Simulation summary

[DFT-r2SCAN] Ga₄Pt₄Sr₃ (space group Immm): spectral extent of optical hyperbolicity = 0.00 eV, average interband contribution to Im(ε) in the 800–2500 nm range = 30
[DFT-r2SCAN] Ca₄IrSr (space group Immm): spectral extent of optical hyperbolicity = 0.00 eV, average interband contribution to Im(ε) in the 800–2500 nm range = 25
[DFT-r2SCAN] Ir₂MgSc₃ (space group P4/mmm): spectral extent of optical hyperbolicity = 0.00 eV, average interband contribution to Im(ε) in the 800–2500 nm range = 37
[DFT-r2SCAN] C₂GeNb₄Sb (space group P-6m2): spectral extent of optical hyperbolicity = 0.00 eV, average interband contribution to Im(ε) in the 800–2500 nm range = 34